Calculations on triclinic C14H18O12S2Zn [P-1] with hybrid DFT (HSE06) yield a theoretical band gap of 3.70 eV.
In the lab, P (black phosphorus, Cmce) shows a band gap of 0.3 eV (direct). With hybrid DFT (HSE06), we obtain for orthorhombic phosphorus [Pmna] a theoretical band gap of 0.33 eV.
Calculations on monoclinic Pb2Na2O3 [C2/m] with hybrid DFT (HSE06) yield a theoretical band gap of 2.30 eV.
With r²SCAN+rVV10, we obtain for orthorhombic CrK3S4 [Fmm2] a theoretical band gap of 0.00 eV.
Calculations on orthorhombic CuCs3Cl5 [Ibam] with r²SCAN+rVV10 yield a theoretical band gap of 0.69 eV.
Calculations on monoclinic CdPbI4 [C2/m] with r²SCAN+rVV10 yield a theoretical band gap of 2.36 eV.
Calculations on monoclinic UCrBaO6 [C2] with hybrid DFT (HSE06) yield a theoretical band gap of 2.41 eV.
Calculations on tetragonal Sc2Rb2Sb2O [I4/mmm] with hybrid DFT (HSE06) yield a theoretical band gap of 0.51 eV.